DFT results

crystal  space group  system  functional  remark  result
Bi<sub>3</sub>S<sub>2</sub>SbSe<sub>2</sub>Te<sub>2</sub>  Pm  -  r2SCAN+D3(BJ)  -  m<sub>e</sub>* 0.17 mₑ
CaN<sub>4</sub>P<sub>2</sub>  Cc  neutral P on the N site (P<sub>N</sub>) (site 3 of 4), 28 atoms per supercell  hybrid DFT (HSE06)  -  calculated largest eigenvalue gap in the neighborhood of the Fermi level 4.200 eV; calculated energy gap between occupied and unoccupied states 4.200 eV
KHgTlTe  F-43m  As substituting for Te, 1 in 8  r2SCANh  doubtful: the k-mesh, or the interpolation on it, may be too coarse  calculated largest eigenvalue gap in the neighborhood of the Fermi level 0.879 eV
NiTe  I4/m  (100)-oriented surface, 9.0 Å slab  PET-OMat-S (machine-learned potential)  -  E<sub>surf</sub> 0.6 J/m2
AlGa<sub>2</sub>InSe<sub>4</sub>  P3m1  neutral Al on the Se site (Al<sub>Se</sub>) (site 3 of 8), 48 atoms per supercell  r2SCAN+rVV10  doubtful: the moment doesn't fit the electron count, so bands are partly filled on this k-mesh  total spin magnetic moment of the cell 0.750 μB; largest local spin magnetic moment μ<sub>spin</sub> 0.112 μB
BiMgO<sub>3</sub>  R3  Pb at the Bi position (Pb<sub>Bi</sub>) (site 1 of 2), x_Pb = 25%  hybrid DFT (HSE06)  doubtful  calculated largest eigenvalue gap in the neighborhood of the Fermi level 0.850 eV
HfNNb  P4/nmm  -  MACE-MPA-0 (machine-learned potential)  -  average volume per atom 14 A^3/atom
CuGaIrPd  F-43m  (110)-oriented surface, 4.2 Å slab  DFT (r2SCAN)  -  vacuum work function 5.0 eV